Computed values

- reaction Ni(dmap)2(g) + 2 SiH4(g) → NiSi2(s) + Hdmap(g) + CH3N(CH3)CH2C(CH3)O(g) + 4 H2(g), Hdmap: 1-dimethylamino-2-propanol, dmap: 1-dimethylamino-2-propoxide: RPBE//rev-vdW-DF2 (remark: this method missed its lab check, putting depositions too far uphill) E_elec(products) − E_elec(reactants) -1.53 eV, ΔG at 200 °C with each gas at 1 bar -3.83 eV, ΔG at 300 °C with each gas at 1 bar -4.26 eV, ΔG at 400 °C with each gas at 1 bar -4.71 eV
- Si3H8* → SiH3SiHSiH3* + H* over Si-terminated Mo3Si(110) in the presence of 3.7 N(CH3)2 per nm², 1.35 nm² cell: harmonic transition-state theory on RPBE//rev-vdW-DF2 (remark: the layer rearranges into a higher form than its reference, and a lower one may exist; the search may have missed a lower arrangement of the layer) log10 γ (reaction probability per gas-phase collision with the surface, no blocking by the layer, 300 °C) -6.0